According to MACE-MPA-0 (machine-learned potential), TaNi6Tl (P4/mmm) has a Voigt–Reuss–Hill shear modulus of 82.13 GPa, a Young's modulus (Voigt–Reuss–Hill average) of 212.2 GPa, an elastic stiffness constant C11 of 273.3 GPa, an elastic stiffness constant C12 of 140.9 GPa, an elastic stiffness constant C13 of 123.9 GPa and an elastic stiffness constant C33 of 218.9 GPa. According to PBEsol, FrKI2 (R-3m) (-3% biaxial strain in the (0001) plane) has a lowest optical phonon frequency at Γ (imaginary shown as negative) of 46.31 cm-1, an average electronic part of the relative permittivity of 3.051, a n_avg (long-wavelength limit, mean over directions) of 1.747 and an optical birefringence (extraordinary minus ordinary) of 0.029. According to LDA, CdSiF6 (Fm-3m) has a ΔE_f of -2.99 eV per atom. According to PBEsol, In7P2As3Sb2 (R3m) (-1.5% uniaxial strain along [1-100]) has a strain energy of 1.126 meV atom⁻¹ and a uniaxial stress (tension positive) of -0.922 GPa. At the PBEsol+D3 level, RbHgF (P4/nmm) (remark: doubtful: it relaxed to a cell whose proportions differ from the given one's by over 8%) shows a lowest optical phonon frequency at Γ (imaginary shown as negative) of 35.86 cm-1. At the r²SCAN level, ε-Ti2N (+1.5% uniaxial strain along [110], other dimensions held) shows a calculated band gap E_g of 0.00 eV. According to PBEsol, In5GaN4As2 (P1) has a density of states N(E) averaged over approximately E_F ± 0.4 eV of 0.110 states/eV per atom, a Voigt–Reuss–Hill shear modulus of 39.79 GPa, a Young's modulus (Voigt–Reuss–Hill average) of 105.6 GPa, an ω_max(Γ) of the simulation cell of 541.7 cm-1, a formation energy referenced to the Imm2 phases of In3N2As and Ga3N2As of 12.64 meV atom⁻¹ and a Poisson's ratio from the Hill-averaged bulk and shear moduli of 0.328. According to HLE16, Al3AsSb2 (I-4m2) (-2.4% biaxial strain in the (001) plane) has a calculated lowest direct band-gap energy E_dir of 1.371 eV.